Simulation summary

Crystal & Symmetry & System & Theory & Result \\
\hline
Ti₃ZnC (100) surface & Pm3̄m & terminated by Ti₂C over TiZn & r²SCAN & E_vac − E_F 4.32 eV \\
K2NiF4-type Ba₂ZrO₄ & - & - & r²SCAN & calculated min. direct gap 3.76 eV \\